Computed values

| Formula | Space group | System | experiment | Functional | Calculated widest gap near the Fermi level [eV] | Calculated gap between filled and empty levels [eV] |
|---|---|---|---|---|---|---|
| Bi2Ti4O11 | C2/m | Sb substituting for Bi, 1 in 4 | undoped Bi2Ti4O11 (monoclinic, C2/c): optical gap = 3.24 eV (powder, UV-Vis diffuse reflectance) | HSEsol | 3.474 | 3.474 |